Simulation summary

Compound, Space group, Method, Mixing enthalpy with respect to C2/c ZrBr2I2 and C2/c ZrCl2I2 [meV per atom]
ZrBrClI2, "C2, No. 5", HSE06+D3, 0.128